DFT results

AM05 run on Co2Pt, (110) film, about 7 Å thick ({100} on the underlying cubic axes), with Ni for the outermost Co finished: density of electronic states g(E) within roughly 0.2 eV on either side of the Fermi level = 1.353 states/eV per atom, DOS spin polarization near EF = -57.62 %, max. atomic spin moment ms = 1.772 μB
LDA run on PdNi4, (110)-oriented film, approx. thickness: 8 Å, orientation: {210} (parent cubic basis) finished: density of electronic states g(E) within roughly 0.2 eV on either side of the Fermi level = 1.816 states/eV per atom, DOS spin polarization near EF = -78.86 %, max. atomic spin moment ms = 0.774 μB
SevenNet-l3i5 (machine-learned potential) run on orthorhombic Mo12IrNiAl2 [Pmm2], point defect N_{i}^{×}, vs. pure elements, 32 atoms/cell finished: E_f = 0.4 eV
HSE06 run on triclinic PoS [P1] finished: calculated largest energy gap near the Fermi level = 0.968 eV, calculated energy gap between occupied and unoccupied states = 0.968 eV
HSE06 run on tetragonal RuNi3Al4 [P4/mmm], (110) surface, t_film = 8.3 Å finished: calculated energy band gap = 0.0 eV
PBEsol run on cubic V4SbSe8 [F-43m], (001) surface, t_film = 10.2 Å finished: work function φ = 4.7 eV
optB86b-vdW run on monoclinic SiSe2 [P21/c], point defect Bi_{Se} (site 2 of 4), sublattice concentration 1/16 finished: net spin magnetic moment per cell = 1 μB, max. atomic spin moment ms = 0.474 μB
PBEsol run on hexagonal Y6RuSb2 [P-62m], point defect Ru_{i}^{×}, vs. pure elements, 27 atoms/cell finished: E_f = 0.7 eV
r²SCAN run on monoclinic B5N3As2 [Cm], point defect Si_{As} (site 1 of 2), sublattice concentration 1/6 finished: calculated energy gap between occupied and unoccupied states = 0.000 eV
LDA run on tetragonal Pb7SeTe6 [I4/mmm], point defect Vac_{Pb}^{×} (site 2 of 4), cell size N_atoms = 28 finished: calculated largest energy gap near the Fermi level = 0.266 eV, calculated energy gap between occupied and unoccupied states = 0.266 eV
HSE06 run on cubic Nb4InTe4Se4 [F-43m], point defect Nb_{Se}^{×}, cell size N_atoms = 52 (remark: doubtful: the cells may differ in a second way, such as a distortion that only some of them made, so their differences needn't come from the stated change) finished: density of electronic states g(E) within roughly 0.4 eV on either side of the Fermi level = 0.253 states/eV per atom
r²SCAN run on orthorhombic Pt5PdCo4Ni2 [Imm2] (remark: doubtful: the run may have ended in a false, metastable or unconverged electronic or spin state) finished: ρ_calc = 14.95 g/cm^3, average distance from each atom to its closest neighbor = 2.624 angstrom, lattice parameter along the a axis = 3.833 angstrom, b-axis length = 11.42 angstrom, unit cell dimension c = 7.284 angstrom, average distance from Ni to its 12 nearest neighbors = 2.660 angstrom
vdW-DF-cx run on monoclinic In4Ga2P5As [Pm], point defect Vac_{In}^{×} (site 2 of 4), cell size N_atoms = 24 (remark: doubtful: the moment doesn't fit the electron count, so bands are partly filled on this k-mesh) finished: net spin magnetic moment per cell = 0.705 μB, max. atomic spin moment ms = 0.204 μB
MACE-MPA-0 (machine-learned potential) run on tetragonal Fe4NiPt3 [I4/mmm] finished: enthalpy of formation = -0.2 eV per atom
r²SCAN run on MgScTiS4 [Imma], F substituting for S (next to 1 Mg, 1 Sc and 2 Ti), 12.5% F finished: lattice parameter along the a axis = 7.501 angstrom, b-axis length = 7.479 angstrom, unit cell dimension c = 10.23 angstrom, mean dopant-site bond length (CN = 4) = 2.649 angstrom, volumetric strain based on volume per atom = -1.397 %
mBEEF run on tetragonal CuTi4InSe8 [I-4m2] finished: density of electronic states g(E) within roughly 0.4 eV on either side of the Fermi level = 0.467 states/eV per atom, DOS spin polarization near EF = 93.25 %, max. atomic spin moment ms = 0.948 μB